## V_O with added F near the a-HfO$_2$/a-InGa$_3$Zn$_2$O$_8$ interface, depth in a-InGa$_3$Zn$_2$O$_8$ = 2.5 Å, relative to interface 1
DFT-HSE06 results
remark: one site in one model; not checked against measurements
binding energy (positive if bound) relative to interstitial F 5.4 Å into the amorphous InGa3Zn2O8 (Fermi level at the CBM of amorphous InGa3Zn2O8): 1.54 eV

## Si$_2$N$_2$O glass, one N2 molecule
transition-state theory on r2SCAN on r2SCAN+rVV10 geometries results
remark: not checked against measurements; a learned potential made the glass; for the intact gas, which may also react with the glass; uncertain by an order of magnitude or more; a real film may be far more permeable
log10 of the permeability in mol/(m s Pa) (dilute gas, 25 °C, median over 5 cells): -96.7
log10 of the permeability in mol/(m s Pa) (dilute gas, 200 °C, median over 5 cells): -66.6
log10 of the permeability in mol/(m s Pa) (dilute gas, 400 °C, median over 5 cells): -51.4
log10 of the permeability in mol/(m s Pa) (dilute gas, 900 °C, median over 5 cells): -35.9

## the reaction HCOOH* → HCOO* + H* on Ru(0001) precovered with 1.9 (EtCp) per nm², 1.59 nm² cell
rev-vdW-DF2 results
remark: not checked against measurements
reaction energy (each species adsorbed separately): -1.32 eV

## Rh (#225), Al_Rh at the (111) CTB
DFT-r2SCAN results
remark: not checked against measurements
segregation energy (on the site nearest the fault plane, negative if bound): -0.068 eV
segregation energy (on the lowest site near the fault, negative if bound): -0.084 eV

## amorphous In-Ga-Zn oxide (In:Ga:Zn = 2:1:1), In atom (with a share of the trapped electrons; neighbours O at 2.12, 2.12, 2.13 and 2.58 Å; nearest metal In at 2.73 Å; 4.97 Å from the defect) at interstitial H (charge -1; as a hydroxyl; nearest metals In at 2.7 Å, In at 2.8 Å, In at 2.9 Å, Ga at 2.9 Å and Ga at 2.9 Å)
HSE06 ΔSCF on r2SCAN geometries results
remark: not checked against measurements; a learned potential made the glass; metals trap two of the electrons, and in HSE06 such forms are almost never as stable as charge +1; includes a lasting rearrangement of the glass; without the cell's charged background, about 0.2 eV higher per unit of positive charge
core-level In 3d binding-energy shift (relative to its element's mean in the defect-free film): -0.38 eV

## amorphous ternary oxide containing indium and gallium in a mole ratio of 1 to 1, Ga atom (bonded to 4 O; 3.75 Å from the defect) at interstitial H (charge +1; as a hydroxyl; nearest metals Ga at 2.4 Å, In at 2.6 Å, In at 2.6 Å, In at 2.9 Å and In at 3.2 Å)
LAK on r2SCAN geometries results
remark: such values missed their lab check; a learned potential made the glass
quadrupole coupling C_Q of ⁷¹Ga: 18.1 MHz

## decomposition of surface-bound CH$_3$NCH$_2$ to surface-bound CH$_3$N and CH$_2$ on aluminum-terminated Al$_3$Ta(110)
r2SCAN+rVV10//rev-vdW-DF2 results
remark: the same calculation in rev-vdW-DF2 missed its lab check
activation barrier from the adsorbed reactant: 1.06 eV
energy of the transition state relative to the gas-phase reactant: -0.59 eV

## polar orthorhombic (Pca21) Hf0.5Zr0.5O2 with Y on 6.25% of the cation sites and compensating vacancies on 1.56% of the O sites, (111) film at -3% biaxial strain, one quasi-random Hf15Zr15Y2O63 cell, uniform polarization reversal with oxygen crossing the cation planes, through Pbcm
r2SCAN+rVV10 results
mean travel of the anions relative to the cations: 0.675 Å
effective charge of an anion over its travel: -2.02 e

## unsupported 8-cation-layer (011) slab cleaved from ferroelectric o-ZrO$_2$ (Pca21), polar axis along c, under -3% biaxial strain, 1 OH⁻ adsorbed on the positive surface and 1 H⁺ on the negative surface per 36 Å² cell
one-shot HSE06 on r2SCAN+rVV10 orbitals and geometries results
remark: this method missed its lab check; it may have no barrier to the lower form; sensitive to the arrangement of H; only metastable; the k-mesh can miss a band edge
ionisation energy (from the bulk band edge, polarization's positive face): 8.01 eV
ionisation energy (from the bulk band edge, polarization's negative face): 6.98 eV

## parallel bilayer of H-WTe2 on H-MoTe2 with its upper layer shifted 7/12 of the cell's long diagonal from AbA AbA stacking, sites lettered from the bottom, anions in capitals, strained to a common lattice, AbA BcB is at 1/3
r2SCAN+rVV10 results
remark: not checked against measurements
energy relative to AbA BcB stacking: 8.75 meV per unit cell
interlayer spacing between the facing atomic planes: 3.650 Å
electrostatic potential step (vacuum above minus below): 66.2 mV

## β-N$_4$Si$_3$ (#176), $\mathrm{C_{N}}$–$\mathrm{C_{N}}$, charge -1, spin 1/2, on the N site with 3 Si at a mean 1.73 Å and the N site with 3 Si at a mean 1.73 Å, about C3h symmetry, nucleus: N with 3 Si at 1.70 to 1.74 Å, 2.89 Å from the atom with the most spin, mean of 3 alike
r2SCAN on HSE06 geometries results
remark: this charge is never the stable one; in a test radical the isotropic part was over 25% off the all-electron value
isotropic ¹⁴N hyperfine coupling a: -2.12 MHz
axial ¹⁴N hyperfine coupling b (A∥ = a + 2b): 0.35 MHz

## acac adsorbed on Ni/Si-terminated NiSi(111), acac: acetylacetonate
rev-vdW-DF2 results
net Bader charge on the adsorbate: -2.09 e
work function change on adsorption (one adsorbate per 1.16 nm²): -0.50 eV
highest harmonic wavenumber of the adsorbate: 3068 cm-1

## gaseous ZnH(NEt2)⁻, doublet, anion of: (diethylamido)hydridozinc
ωB97X-D3(BJ) results
remark: the ion is at best metastable
zero-point energy: 3.863 eV

## free pair of neutral nickel and tantalum atoms, Ni → Ta (at rest), vs. E$_{lab}$, classical scattering on the repulsive part of V(r), lowest state found
scalar-relativistic r2SCAN results
remark: not checked against measurements
nuclear stopping cross section (at 132 eV): 193 eV Å²
nuclear stopping cross section (at 397 eV): 385 eV Å²
nuclear stopping cross section (at 1324 eV): 759 eV Å²
nuclear stopping cross section (at 3973 eV): 1280 eV Å²

## (O$_2$)_i in a-GaZnO (Ga:Zn = 5:1), E$_F$ = E$_C$, O$_2$ gas reference, site bordering a void, molecular O$_2$ with S = 1 for q = 0, O–Zn bond length 2.46 Å, other O without metal bonds
DD-PBE0 results
remark: a learned potential made the glass; not checked against measurements, and a related check on crystals missed; without dispersion; one site in one model
formation energy (charge 0): 1.66 eV
formation energy (charge -1): -0.01 eV
formation energy (charge -2): -1.60 eV

## the bcc Mo(110) / about 7 Å of melt-quenched Mo2O5 / bcc Mo(110) junction, mean of 3 small samples, listed from the bottom up, close-packed rows parallel
r2SCAN + Landauer transport results
remark: this method missed its lab check on sharp joins of pure metals; a learned potential made the glass; the film has reacted with the leads
specific resistance: 7.08 fΩ m²

## theta-Al$_2$O$_3$, $\mathrm{V_{Al}}$–$\mathrm{V_{O}}$, charge 0, spin 1/2, on the Al site with 4 O at a mean 1.77 Å and the O site with 3 Al at a mean 1.83 Å, about Cs symmetry, nucleus: O with 2 Al at 1.89 Å, with the most spin
r2SCAN on HSE06 geometries results
remark: in a test radical the isotropic part was over 25% off the all-electron value
isotropic ¹⁷O hyperfine coupling a: -102 MHz
axial ¹⁷O hyperfine coupling b (A∥ = a + 2b): -128 MHz

## gaseous PCl2(NHtBu), name: (tert-butylamino)dichlorophosphine
ωB97M-V//ωB97X-D3(BJ) results
N 2p share of the orbital emptied by vertical ionization: 40 %
Cl 3p share of the orbital emptied by vertical ionization: 24 %
P 3p share of the orbital emptied by vertical ionization: 13 %
P 3s share of the orbital emptied by vertical ionization: 9 %
C 2p share of the orbital emptied by vertical ionization: 7 %
root-mean-square radius of the orbital emptied by vertical ionization: 2.0 Å

## 3C-SiC (F-43m) with Ga on 0.926% of the Si sites (4.5×10²⁰ cm⁻³), periodic array of neutral dopants, at the undoped r2SCAN lattice, no spin-orbit coupling
DFT-r2SCAN results
remark: not checked against measurements
Fermi level below the valence band edge: 0.053 eV
Fermi level below the conduction band edge: 1.735 eV

## aluminum-containing Σ = 3 (112)[1$\bar{1}$0] symmetrical tilt boundary in face-centred cubic Ir, sitting substitutionally on Ir positions, solute excess counted as 2.76 solute atoms per nm²
LAK + Landauer transport results
remark: the same calculation in r2SCAN missed its lab check on pure metals' clean boundaries; may not be converged
specific resistance added to the clean boundary's: 0.159 fΩ m²
specific resistance: 0.762 fΩ m²
mean electron reflection probability: 60.0 %
Landauer conductance per area: 0.7873 ×10¹⁵ S/m²

## GaInO$_4$Zn (#10), $\mathrm{Sb_{Ga}}$, Ga and Zn ordered in rows, charge +1, spin 1/2, about Cs symmetry, nucleus: Ga with 4 O at 1.87 to 1.91 Å, 3.28 Å from the atom with the most spin
DFT-HSE06 results
remark: this charge is never the stable one; the isotropic part lacks core polarization
isotropic ⁶⁹Ga hyperfine coupling a: 42.1 MHz
axial ⁶⁹Ga hyperfine coupling b (A∥ = a + 2b): 1.30 MHz

## gaseous Rh2(C14H18)(CO)4 (C14H18 has SMILES CC1=C(C)C2=C(C)C(C)=C(C)C2=C1C), from the crystal with space group P21/c, 4 formula units per primitive cell
r2SCAN on an unrelaxed geometry taken from a crystal results
energy of the S = 1 state relative to the S = 0 state: 197 kJ/mol
energy of the S = 2 state relative to the S = 0 state: 501 kJ/mol
energy of the S = 3 state relative to the S = 0 state: 846 kJ/mol

## reaction Ni(PF3)4(g) + 2 Al(CH3)2Cl(g) + 3/2 H2(g) → NiAl(s) + Al(CH3)Cl2(g) + 4 PF3(g) + 3 CH4(g)
optB88-vdW//rev-vdW-DF2 results
remark: this method missed its lab check, putting depositions too far uphill
electronic reaction energy: -1.06 eV
reaction free energy with each gas at 1 bar (200 °C): -3.27 eV
reaction free energy with each gas at 1 bar (300 °C): -3.73 eV
reaction free energy with each gas at 1 bar (400 °C): -4.17 eV

## Σ = 5 (210) symmetric tilt boundary about [001] in fcc copper decorated with substitutional tellurium, GB area per Te atom 0.14 nm², pulled perpendicular to the GB at 0 K with Poisson contraction suppressed, GBs spaced 12 Å apart in a 30-site bicrystal of minimum transverse size 3.6 Å, strain referred to the length L$_0$ of the pure bicrystal
DFT-r2SCAN results
distance between the Cu-Te neighbours that the load stretches most (at 0% strain): 2.76 Å
radius of the largest void, to the nearest nucleus (at 0% strain): 2.2 Å